Simulation summary

compound; symmetry; theory; remark; result; measured
α-ThSi2-type lanthanum disilicide; I41/amd, tetragonal; linear response in r2SCAN; -; λep 0.53; -
NbBO4; I41/amd; r2SCAN+rVV10; -; "crystal density 5.25 g/cc; E_compound − E_competing phases -68 meV per atom; cohesive energy of the solid 6.90 eV/atom"; density 5.27 g/cm³ (zircon type, X-ray density)
TcAlGe (105); I4mm, tetragonal; r2SCAN; may be polar; γ_surf 2.08 J/m^2; -
Dy2Ge6Se9; R-3m, rhombohedral; r2SCAN+rVV10; -; enthalpy of formation -0.71 eV/atom; -
KSrIrWO6; F-43m, cubic; r2SCAN+U; -; crystal density 8.11 g/cc; -
Cs3NiO3; C2/m, monoclinic; r2SCAN+U; -; enthalpy of formation -1.26 eV/atom; -
AlB2-type calcium diboride; -; r2SCAN; -; "E_compound − E_competing phases 181 meV per atom; density of states at the Fermi level 0.29 per eV per atom"; -
RhSiSe; P21/c, monoclinic; QSGW; -; smallest direct gap from quasiparticle self-consistent GW 1.17 eV; -
Be2ClF7; Ama2, orthorhombic; r2SCAN+rVV10; -; "crystal density 2.28 g/cc; E_compound − E_competing phases 34 meV per atom; cohesive energy of the solid 3.90 eV/atom"; -
V3Fe2SiN; Fd-3m, cubic; r2SCAN; -; "shear modulus μ 144 GPa; Young's modulus of elasticity 355 GPa"; -
CuBe2BS4; P-42m; HSE06; -; theoretical smallest direct gap 2.84 eV; -
Ca4SbBr5; I41/amd, tetragonal; r2SCAN+rVV10; -; "frequency of the softest optical mode at the Brillouin-zone center 22 1/cm; highest Γ-point phonon frequency including LO–TO splitting 274 1/cm"; -
LaSbSiO6; P-31c, trigonal; r2SCAN; -; B0 165 GPa; -
KV6S8; P-6, hexagonal; r2SCAN; -; enthalpy of formation -1.35 eV/atom; -
V4C3; Cmmm, orthorhombic; PBEsol; -; V/N 9.7 Å³ per atom; -
ordered Mg0.5Cd0.5S; P3m1, trigonal; r2SCAN+rVV10; -; V/N 23.7 Å³ per atom; -